Calculated properties

Si(110):H (1 H per top Si) + 3.2 HCl/nm², recoil ejection of SiHCl2 from the surface, outward momentum normal to the surface imparted to the entire SiHCl2 moiety, attached via 1 Si–Si bond with its Si lying 1.43 Å beneath the topmost atom, 1.25 nm² simulation cell, 0 K by r2SCAN meta-GGA (remark: Bader's method divides the host's own bonds unreliably) -> Bader charge on the kicked Si atom before the kick 1.87 e, average QTAIM charge of the Si atoms directly bonded to it before the impulse 0.70 e